- LiIn3As2Te2 (space group P-4m2, #115): GGA-PBEsol Debye temperature from elastic constants 184.7 K
- Ba2Ag (space group I4/mmm, #139): rev-vdW-DF2 Debye temperature from elastic constants 133.4 K